Simulation summary

Within r2SCAN + harmonic transition-state theory, an As dangling bond (backed by one As, one Ga and one In) near the interface of Al2O3 on As-terminated In0.5Ga0.5As(001) (1.4 Å into the In0.5Ga0.5As from interface 2, the lower As-terminated (001) face of In0.5Ga0.5As against Al2O3, total charge 0, reaction: among the atoms of As• + H2O, a step that breaks O-H and forms As-H) (remark: one path at one site in one model; a more direct path may be much lower; only H's modes are counted; no tunnelling; not checked against measurements) is found to have a KIE (kH/kD) of the reverse reaction at 125 °C of 2.2 and a KIE (kH/kD) of the reverse reaction at 400 °C of 1.8. Within ωB97M-V/C-PCM//B3LYP-D4, aqueous-phase Si–N bond breaking by HF in silicon nitride modeled by the Si(NHSiH3)3-NH2 cluster (plus 3 explicit H2O, etchant conc. 1 M, proceeding associatively) (remark: this method missed its lab check; the change with temperature is unreliable; ωB97M-V's Si-N barriers are far below those from measured etch rates) is found to have a base-10 logarithm of the per-bond Eyring rate in s⁻¹ at 80 °C and an etchant concentration of 1 mol L⁻¹ of 7.7. A C atom (in C6H6Mo; bonded to H, 2 C and Mo; one of 6 alike) of reacted Mo(C6H6)2 (split into C6H6Mo (on O and Ru) and C6H6 (with no bond to the surface)) on Ru(0001)-p(2×2)-O (θ = 1/4, hcp sites) (surface coverage 0.99 nm⁻²) was studied in r2SCAN ΔSCF on r2SCAN+rVV10 geometries (remark: not checked against measurements; other products may be lower), where its core-level C 1s binding-energy shift (relative to C bonded to H, 2 C and Mo in gaseous Mo(C6H6)2, after adding the adsorbate-free surface's work function) equals -0.18 eV, its initial-state part of the C 1s shift (relative to C bonded to H, 2 C and Mo in gaseous Mo(C6H6)2, after adding the adsorbate-free surface's work function) equals 2.05 eV and its final-state (screening) part of the C 1s shift (relative to C bonded to H, 2 C and Mo in gaseous Mo(C6H6)2, after adding the adsorbate-free surface's work function) equals -2.23 eV. Within r2SCAN meta-GGA, V_{Ga} in zinc-blende GaAs (F-43m, no. 216) (charge -3, atom: As with 3 Ga at 2.42 Å, 2.2 Å from the defect) is found to have a ground-state partial charge on arsenic from Bader analysis of -0.51 e and a shift in the QTAIM atomic charge of As from its value in the defect-free crystal of 0.16 e. an isolated pair of neutral Au and Pb atoms (lowest electronic state found, classical scattering by the repulsive part of the potential, by centre-of-mass energy) was studied in scalar-relativistic CCSD(T) (remark: not checked against measurements), where its σMT(E = 100 eV) equals 6.23 Å² and its σMT(E = 300 eV) equals 4.17 Å². the elementary step MoO(OH)Cl2* + * → MoOCl2* + OH* on Si-terminated Mo5Si3(110) was studied in optB88-vdW//rev-vdW-DF2 (remark: the same calculation in rev-vdW-DF2 missed its lab check; a bond is so stretched that an adsorbate may be little more than its pieces; the barrier may be far too high, as the path may not begin at the reactant's lowest pose; no saddle, as the path falls straight to the products), where its proposed-path barrier height above the adsorbed initial state equals 0.49 eV. gaseous Hf(nPr)Cl3 was studied in PBE0-D3(BJ), where its d(Hf-C), centre to ligand equals 2.162 Å, its d(Hf-Cl), centre to ligand equals 2.316 Å, its intrinsic atomic orbital charge on the central Hf equals 1.29 e and its QTAIM atomic charge q(Hf) at the central atom equals 2.36 e. the reactant complex for gas-phase abstraction from PtCl2(CO)2 by SiCl3 to give PtCl(CO)2 and SiCl4 (in the doublet electronic state) was studied in ωB97M-V//ωB97X-D3(BJ) (remark: not checked against measurements; strong spin-orbit coupling is left out), where its enthalpy change from the free reactants at 298 K equals -81.6 kJ/mol. Within scalar-relativistic r2SCAN, an isolated neutral I–Xe atom pair (lowest-energy state found, separate α and β spatial orbitals) is found to have an expectation value of S² at a separation of 1.4 Å of 0.75, an expectation value of S² at a separation of 1.5 Å of 0.75, an expectation value of S² at a separation of 1.6 Å of 0.75, an expectation value of S² at a separation of 1.8 Å of 0.75, an expectation value of S² at a separation of 2 Å of 0.75 and an expectation value of S² at a separation of 2.2 Å of 0.75. Ag on Ga's site in InGaZnO4 (P2/m) (Ga and Zn ordered in rows, charge +1, spin 1/2, about Cs symmetry, nucleus: Ga with 5 O at 1.89 to 2.14 Å, 2.14 Å from the atom with the most spin) was studied in r2SCAN on HSE06 geometries, where its nuclear quadrupole coupling constant (NQCC) of gallium-69 equals 15.4 MHz and its spin-up minus spin-down electron count in the atom's Voronoi cell equals -0.006 electrons. Within RPBE//r2SCAN+rVV10, S-covered Mo(100) at a coverage of 15.2 S atoms/nm², starting from the clean surface (cell area 0.79 nm²) (remark: a rebuilt layer, which a real surface needn't reach; r2SCAN+rVV10 missed its lab check on level shifts; r2SCAN+rVV10's magnetism here may be an artefact) is found to have a work function Φ of 5.00 eV and a work function shift with respect to the unmodified surface of 1.10 eV. A Ga atom (neighbours O at 1.83, 1.87 and 1.89 Å; H at 1.60 Å; nearest metal Ga at 3.14 Å; 1.6 Å from the defect) at interstitial H (charge -1; as H on metal; nearest metals Ga at 1.6 Å, In at 2.1 Å, Ga at 2.9 Å, Ga at 3.3 Å and Ga at 3.7 Å) in amorphous 2:1:1 indium-gallium-zinc oxide was studied in HSE06 on r2SCAN geometries (remark: such values missed their lab check; a learned potential made the glass; usually not the lowest form at this charge; includes a lasting rearrangement of the glass), where its quadrupole interaction constant C_Q of the ⁷¹Ga nucleus equals -14.5 MHz and its asymmetry ηQ of the quadrupole coupling tensor equals 0.10. Within ωB97M-V//ωB97X-D3(BJ), the gas-phase dissociation VO2Br⁻ → VOBr⁻ + O (remark: not checked against measurements; unsure, as CCSD(T) disagrees) is found to have an energy change on dissociation at 0 K of 6.41 eV. Within PBE0-D3(BJ)//ωB97X-D3(BJ), the gas-phase dissociative ionization e⁻ + WF5(NEt2) → WF5⁺ + NEt2 + 2 e⁻ (remark: not checked against measurements) is found to have a 0 K thermochemical limit for the reaction of 12.06 eV. Within HSE06//r2SCAN+rVV10, the reaction HBr(g) → HBr(surface, split or whole) on reconstruction of the clean β-phase Ga2O3 (010) face, after HBr adsorption (10.2 molecules nm⁻²) (cell area 1.37 nm²) (remark: not checked against measurements; a rebuilt layer, which a real surface needn't reach) is found to have a coverage-averaged reaction energy, 0 → this coverage of -1.40 eV and a coverage-averaged reaction energy, 7.3 nm⁻² → this coverage of -0.63 eV. One CO molecule in amorphous SiO2 structure of typical density obtained via bond-switching moves (lowest-energy site in one cell, centered 3.27 Å from the nearest atom of the pristine glass, shortest contact C–O 3.09 Å) was studied in r2SCAN on r2SCAN+rVV10 geometries (remark: not checked against measurements; the glass is a bond-switching model), where its gas insertion energy E_ins (w.r.t. the free gas, negative for binding) equals -0.11 eV.